DFT results

alpha-MoB2 (P6/mmm), (11-20) surface, 4.5 Å film by LDA → work function 5.48 eV